Formula & Symmetry & System & Method & Remark & Result \\
\hline
Ni0.25Fe0.75WO4 & P2/c, No. 13 & random alloy & r2SCAN+U & - & alloy mixing energy E_mix 0.3 meV/atom; enthalpic interaction parameter 0.009 eV per shared site; net magnetic spin moment μ_spin 0.00 μB per atom; crystal density 7.58 g/cm3; (V − V_Vegard)/V_Vegard -0.2 % \\
ZnO0.979Te0.021 & P6_3mc, No. 186 & random alloy & DFT-HSE06 & - & calculated electronic band gap Eg with SOC included 1.71 eV \\
Pt2ZrGa & Cmcm, No. 63 & dilute Te solute & DFT-r2SCAN & it replaces Ga & solution energy at the solubility limit 1.81 eV; volume difference relative to the pure host 10.5 Å³ per solute atom \\
C4H6O7Sr(001) & P2_1, No. 4 & top layer H (out of HO), then a half-occupied layer of O, H, Sr, a half-occupied layer of O, O (out of HO) and O, from the bulk band edges & DFT-HSE06 & - & conduction band minimum below the vacuum level 0.11 eV \\
elemental silicon & - & substitutional Ga dopant & DFT-HSE06 & shallow levels aren't counted & sole stable charge state q -1 e \\
rhombohedral samarium oxide fluoride & - & Cl substituting for O & DFT-HSE06 & 4f levels left out & (+1/0) CTL above the VBM 5.28 eV; (+1/0) CTL below the CBM 0.96 eV; (0/−1) CTL above the VBM 5.45 eV; (0/−1) CTL below the CBM 0.79 eV \\
Cu2CdGeSe3S & Cm, No. 8 & Ho substituting for Cd & DFT-HSE06 & 4f levels left out & (+1/0) CTL above the VBM 1.01 eV; (+1/0) CTL below the CBM 0.01 eV \\
HoIr2 & Fd-3m & (111) surface, ending in Ir over Ho & DFT-r2SCAN & - & workfunction 3.48 eV \\